Computed values

- amorphous InGaZnO4 quenched at 270 K/ps, Ga atom (bonded to 5 O; 3.97 Å from the defect) at an O vacancy (charge 0; the missing O was bonded to 1 In, 1 Ga and 2 Zn; nearest metals Zn at 1.7 Å, Zn at 1.7 Å, Ga at 1.7 Å, In at 2.4 Å and In at 3.4 Å): LAK on r²SCAN geometries (remark: such values missed their lab check; a learned potential made the glass; includes a lasting rearrangement of the glass) quadrupole coupling C_Q of ⁷¹Ga -11.0 MHz